Task: estimate the optB88-vdW//rev-vdW-DF2 result for C6H6-covered W(110) (in-plane cell area 1.78 nm²) (remark: not checked against measurements; a forced packing, past saturation).
Answer: ΔE_ads per adsorbate (mean, 3.9 nm^-2, negative = exothermic) -0.84 eV

Task: estimate the a collision-limit estimate on ωB97M-V//PBE0-D3(BJ) result for the gas-phase reaction HfCl3(NEt2) → HfCl2(NEt2) + Cl (remark: not checked against measurements).
Answer: log10(k∞,max/s⁻¹) at 200 °C -39.7, log10(k∞,max/s⁻¹) at 300 °C -29.8 and log10(k∞,max/s⁻¹) at 400 °C -22.8

Task: estimate the HSE06 result for an arsenic-on-gallium antisite defect paired with a hydrogen interstitial defect (As(Ga)–H(i)) in GaAs (most stable geometry for each charge state).
Answer: ε(+1/-1) − E_VBM at ΔV/V = -1.5% (hydrostatic) 1.096 eV, ε(+1/-1) − E_VBM at ΔV/V = +1.5% (hydrostatic) 1.080 eV, charge transition level ε(+1/-1) relative to the VBM at -2% biaxial strain in the (001) plane, most favorable defect orientation 1.007 eV, charge transition level ε(+1/-1) relative to the VBM at +2% biaxial strain in the (001) plane, most favorable defect orientation 0.928 eV, defect level E(+1/-1) − Ev in the most stable orientation, uniaxially stressed along [110] to -1% strain 1.040 eV and defect level E(+1/-1) − Ev in the most stable orientation, uniaxially stressed along [110] to +1% strain 1.061 eV

Q: What does r2SCAN ΔSCF on r2SCAN+rVV10 geometries give for a C atom (in C4H13N2OTi; bonded to 3 H and N; one of 4 alike) of the adsorbed product of the step O-Ti(NMe2)3* + H2O → O-Ti(NMe2)2(OH)* + HNMe2 (earlier: Ti(NMe2)4 binds at O-H and loses NMe2 as HNMe2) on TiO2(001) (anatase, hydroxylated, terminal OH at 4.7 nm⁻²) (at a coverage of 0.78/nm²) (remark: its lab check passed, but had no case like this; the real surface's full reconstruction is left out; the product may have lower forms)?
A: The binding energy Eb of the carbon 1s level with respect to the vacuum level of the surface without adsorbates (calibrated to one measured line) is 290.80 eV.

Task: estimate the r2SCAN+rVV10 result for an isolated slab with 8 metal-atom layers built from bulk P42/nmc ZrO2 in the (112) orientation (1 oxygen per 37 Å² of each face exchanged for 2 fluorine apiece, indices for lattice parameters 3.6, 3.6 and 5.2 Å) (remark: not checked against measurements; it may have no barrier to the lower form; only metastable; the k-mesh can miss a band edge).
Answer: χ (bulk CBM, two-surface average) 4.21 eV

Q: What does r2SCAN+rVV10 give for the reaction Si-N + HBr → Si-Br + H-N of one molecule with one Si-N bond in a-SiCN:H with 39 at.% H (modeled as Si36N22C28H54) (one site chosen for a low-lying TS, bond length 1.76 Å, attacked Si neighbors: 1 H + 1 N + 2 C, leaving N neighbors: 3 Si, angles to the bond: 112°, 128°) (remark: the glass is a bond-switching model; rough, as the saddle's unstable mode wasn't resolved; a higher saddle may lie on the way)?
A: The transition-state ΔZPE with respect to the free molecule and the bare glass is 0.14 eV.

Task: estimate the BEEF-vdW on rescaled rev-vdW-DF2 geometries result for subsurface interstitial N under the Ir(100) surface (1.7 N atoms/nm², most stable site up to 2.15 Å deep) (remark: the same calculation in rev-vdW-DF2 missed its lab check on pure metals; the real surface reconstructs, unlike this one).
Answer: solution energy of nitrogen with respect to gaseous NH3 less 3/2 H2 (exothermic negative) 2.99 eV and energy with respect to surface-adsorbed N 2.11 eV

Task: estimate the ωB97M-V without VV10//ωB97X-D3(BJ) result for gaseous ZrCl4(thf) (name: tetrachloro(tetrahydrofuran)zirconium).
Answer: molecular dipole moment 6.93 D

Q: What does r2SCAN give for a Ga atom (neighbours O at 1.85, 1.90, 1.93, 1.94 and 2.02 Å; nearest metal In at 3.02 Å; 2.66 Å from the defect) at interstitial H (charge 0; as H on metal; nearest metals In at 2.1 Å, Ga at 2.7 Å, In at 2.8 Å, In at 3.2 Å and Ga at 3.2 Å) in a-In-Ga-O (cation ratio In:Ga = 2:1) (remark: a learned potential made the glass; the structure isn't a minimum in HSE06; this method's Ga and In couplings were 30 to 70% too small in two measured radicals; the isotropic part lacks core polarization; this form is never the stable one in HSE06)?
A: The ⁶⁹Ga Fermi-contact hyperfine constant is -37.8 MHz, the principal ⁶⁹Ga hyperfine coupling constant of smallest magnitude is -36.5 MHz, the intermediate-magnitude principal value of the ⁶⁹Ga hyperfine tensor is -37.7 MHz and the ⁶⁹Ga hyperfine principal value (largest in magnitude) is -39.1 MHz.

Task: estimate the ωB97M-V//ωB97X-D3(BJ) result for gaseous MnO (name: manganese monoxide) (remark: spin-contaminated).
Answer: ΔE_relax (cation, neutral geometry → cation geometry) -0.16 eV

Task: estimate the DD-PBE0 on HSE06 geometries result for sodium substituting for gallium (Na(Ga)) in GaN (charge 0, spin 1, about Cs symmetry, nucleus: Ga with 4 N at 1.93 to 1.96 Å, 1.96 Å from the atom with the most spin, mean of 2 alike) (remark: the isotropic part lacks core polarization).
Answer: A_iso(⁶⁹Ga) -44.3 MHz and axial hyperfine coupling constant b of ⁶⁹Ga (with A∥ = a + 2b) 1.22 MHz

Q: What does PBEsol on r2SCAN+rVV10 geometries give for TiO2 in the rutile structure with Al on 1 of the Ti sites and F on 1 of the O sites in 8 formula units (most energetically favorable configuration examined, (101) film epitaxially constrained to the RuO2 lattice, symmetry P1, ideal rutile parent-cell axes) (remark: this method missed its lab check; for one orientation of the dopants)?
A: The optical relative permittivity parallel to a is 6.49, the ε^∞_bb is 6.31 and the optical permittivity ε∞ along c is 7.39.

Q: What does r2SCAN+rVV10 give for one Rh atom on suspended single-layer 1T-SnS2 with a closest-spaced pair of V_S, one per face (adatom at its binding site)?
A: The net atomic charge of Rh from Bader analysis is -0.24 e, the atomic moment of rhodium by Hirshfeld analysis is 0.03 μ_B, the net magnetic moment (spin) is 1 μ_B, the shortest rhodium–sulfur distance is 2.39 Å and the shortest rhodium–tin distance is 2.48 Å.

Task: estimate the RPBE//rev-vdW-DF2 result for the dissociation of adsorbed CH2CH into adsorbed CH2 and CH on the Al-terminated Al3Ta(110) surface.
Answer: activation barrier relative to the adsorbed reactant 1.53 eV

Task: estimate the LDA on r2SCAN+rVV10 geometries result for a shorted capacitor of polar (Pca21) Hf0.5Zr0.5O2 (001) between Pd(111) electrodes (8 cation planes thick, ordered alloy, fcc Pd strained to fit the film, abrupt single-domain model, polarization counted from cubic fluorite) (remark: the same calculation in HSE06 missed its lab check; the electrode is strained by up to 5.4%).
Answer: electron Schottky barrier height with polarization pointing away from the interface 2.14 eV, electron barrier Φe at the interface with positive bound polarization charge 2.43 eV, depth of the valence-band maximum below the electrode Fermi level (P away from the interface) 1.85 eV and hole Schottky barrier height with polarization pointing toward the interface 1.56 eV

Task: estimate the LDA result for a 5-layer stack of MoS2 in AbA BcB CbC BcB AbA stacking (stacking written from the bottom layer up, anion sites capitalized) (remark: not checked against measurements).
Answer: V_2 − V_1 (mean electrostatic potential at each layer's atoms, layers numbered from the bottom) -68.5 mV, V_3 − V_2 (mean electrostatic potential at each layer's atoms, layers numbered from the bottom) -2.5 mV, V_4 − V_3 (mean electrostatic potential at each layer's atoms, layers numbered from the bottom) 2.5 mV and V_5 − V_4 (mean electrostatic potential at each layer's atoms, layers numbered from the bottom) 68.5 mV

Task: estimate the ωB97M-V//ωB97X-D3(BJ) result for the unimolecular decomposition of the free SeOF3 cation to F + SeOF2⁺ (remark: not checked against measurements).
Answer: dissociation energy at 0 K 2.33 eV

Task: estimate the rev-vdW-DF2 result for atomic Co adsorbed on Al/Co-terminated CoAl(110) (remark: the program warned about an electronic state).
Answer: adsorbate net charge from Bader charge analysis -0.37 e, change in work function due to adsorption of one adsorbate per 0.91 nm² -0.39 eV and highest harmonic vibrational frequency of the adsorbate 228 cm-1

Q: What does HSE06 ΔSCF on r2SCAN+rVV10 geometries give for a surface N atom (bonded to H and Si, and to Si of the adsorbate; accepting an H bond from N, donating an H bond to N; level with the adsorbate-free surface's top heavy atom) beside the adsorbed product of the step N-SiH(NMe2)2* + NH3 → N-SiH(NH2)(NMe2)* + HNMe2 (earlier: SiH(NMe2)3 binds at N-H and loses NMe2 as HNMe2) on β-Si3N4(0001) termination carrying 6.0 NH2 + 6.0 NH per nm² (at a coverage of 0.67/nm²) (remark: its lab check passed, but had no case like this; the product may have lower forms)?
A: The binding energy Eb of the nitrogen 1s level with respect to the vacuum level of the surface without adsorbates (calibrated to one measured line) is 401.17 eV and the N 1s core-level shift with respect to the substrate line is 0.73 eV.

Q: What does r2SCAN+rVV10 give for one N2 molecule in amorphous-phase SiO2 (lowest-energy interstitial site of one cell, centre 3.06 Å from the nearest pristine host atom, shortest contact with the host N···O 2.97 Å, static configuration) (remark: a learned potential made the glass)?
A: The net molecular charge (Bader) is -0.01 e, the intramolecular bond length is 1.112 Å, the largest single-atom displacement of the glass network is 0.08 Å and the ΔE_strain of the amorphous host is 0.01 eV.

Q: What does r2SCAN-D4/SMD//B3LYP-D4 with 12 explicit outer waters give for the complexation reaction [BiCl3(H2O)3] + Cl⁻ ⇌ [BiCl4(H2O)2]⁻ + H2O in aqueous solution (remark: the same calculation in ωB97M-V/SMD missed its lab check; the method's mean absolute error on like measurements is 1.9 log units)?
A: The binding constant expressed as log10 K at 25 °C is 0.4.

Q: What does r2SCAN+rVV10 give for antipolar orthorhombic (Pbca) Hf0.5Zr0.5O2 with Ce on 6.25% of the cation sites (clamped to the polar phase's (111) plane at -1% biaxial strain, in its own lowest orientation, one quasi-random Hf15Zr15Ce2O64 cell)?
A: The average effective coordination number of O is 3.4 and the average first-shell bond length of O is 2.141 Å.

Q: What does PBE0-D3(BJ)//ωB97X-D3(BJ) give for e + Hf(OH) → Hf+ + OH- + e (ion-pair production, gas phase) (remark: not checked against measurements; an atom's spin-orbit lowering may be too small)?
A: The thermochemical threshold at 0 K is 10.55 eV.

Q: What does LAK give for LaNiSi (space group I41md) (r2SCAN structure)?
A: The mean Fermi velocity vF is 3.20 ×10⁵ m/s.